DFT results

* ordered Ba2Hf1.5Zr0.5O5S (P4mm), (001)-plane biaxial strain: +1%: DFT-PBE mean electron mass 0.54 electron masses
* CSi2O6 (C2): mBJ mean electron mass 0.60 electron masses
* Sn4S7Se (R3m), +2% uniaxial strain along [0001]: PBE+D3 mean electron mass 0.44 electron masses
* anhydrite (calcium sulphate): revPBE mean electron mass 0.55 electron masses